InGa2BSb4 (space group Pm, #6) (+3% biaxial strain parallel to (001), zero out-of-plane strain) was studied in DFT-PBEsol (remark: doubtful: the average over energy may be far from the value at the Fermi level itself, and can even change the other way), where its density of states within about 0.2 eV of the Fermi level equals 0.077 states/eV per atom.

Within DFT-r2SCAN, WTiRu2C4 (space group Pmm2) is found to have a density of states within about 0.2 eV of the Fermi level of 0.260 states/eV per atom.

TaWCN (space group Pmn2_1, #31) was studied in optB88-vdW, where its density of states within about 0.2 eV of the Fermi level equals 0.279 states/eV per atom.

Within optB88-vdW, Ni5Cu (space group P4/mmm, #123) is found to have a density of states within about 0.2 eV of the Fermi level of 1.532 states/eV per atom, a spin polarisation near the Fermi level of -73.70 % and a largest spin moment on one atom of 0.629 μB.